First-principles data

Mo$_{3}$P (No. 121), -0.75% uniaxial strain along [001] by GGA-PBE (remark: doubtful: it includes the strain energy of another functional's geometry) => energy relative to the unstrained cell 3.331 meV/atom
InO$_{2}$Ta (No. 166) by GGA-PBEsol => formation energy -1.7 eV/atom
Cu$_{5}$Ni$_{3}$Pt$_{2}$ (No. 12), -3% uniaxial strain along [100] by GGA-PBE => lattice constant a 4.335 Å, lattice constant b 13.26 Å, lattice constant c 4.476 Å, density 11.94 g/cm³, mean distance to the nearest neighbour 2.528 Å, shortest distance from Ni to its first shell of neighbours 2.506 Å
MgTe$_{2}$Zn (No. 156), +4.5% biaxial strain in the (11-20) plane by HSE06@PBE => calculated band gap 1.7 eV
Ni2AlAs (Pmn21), +0.8% biaxial strain in the (001) plane by GGA-PBE => longest distance from Al to its first shell of neighbours 2.840 Å, strain normal to the (001) plane -0.936 %
BaMnS$_{3}$ (No. 194) by GGA-PBEsol => density 4.610 g/cm³, mean distance to the nearest neighbour 2.508 Å, lattice constant a 6.568 Å, lattice constant c 5.562 Å, mean distance from the Mn site to its 6 nearest neighbours 2.314 Å
hexagonal Si$_{2}$W, -2% biaxial strain in the (11-20) plane by r²SCAN => lattice constant a 4.525 Å, lattice constant c 6.481 Å, density 10.25 g/cm³, mean distance to the nearest neighbour 2.518 Å, shortest distance from W to its first shell of neighbours 2.527 Å, longest distance from W to its first shell of neighbours 2.682 Å [measured: unstrained Si2W (CrSi2 type (C40), P6222): density = 10.12 g/cm³ (X-ray density); unstrained Si2W (CrSi2 type, hexagonal, P6222): a = 4.614, c = 6.414 Å (300 K)]
PtAu (Pm-3m) by PW91 => bulk modulus 189 GPa
AlGa$_{2}$N$_{4}$Sc (No. 6) by PET-OMat-S+D3(BJ) (machine-learned potential) (remark: without LO-TO splitting) => highest zone-center phonon 697 cm-1
HgKSb (No. 194), -1.5% uniaxial strain along [1-100] by GGA-PBEsol => mean transverse strain 0.627 %
CrF$_{3}$ (No. 167), +3.6% biaxial strain in the (0001) plane by r²SCAN => volume 12 Å³/atom
anatase (O$_{2}$Ti), -3% biaxial strain in the (100) plane by HSEsol => calculated smallest direct gap 3.985 eV [measured: unstrained O2Ti (anatase, I41/amd): smallest direct gap = 3.5 eV]
O$_{5}$SnW (No. 6) by LDA => electron effective mass 0.49 m_e
HfO$_{6}$Sr$_{2}$Zr (No. 83), on the lattice of Sr2HfTiO6 by GGA-PBEsol => electron effective mass 0.48 m_e
CrF$_{12}$IrK$_{6}$ (No. 166) by PET-OMat-S+D3(BJ) (machine-learned potential) => volume 18 Å³/atom
CdHg$_{4}$Se$_{5}$ (No. 44) by r²SCAN => bulk modulus 50 GPa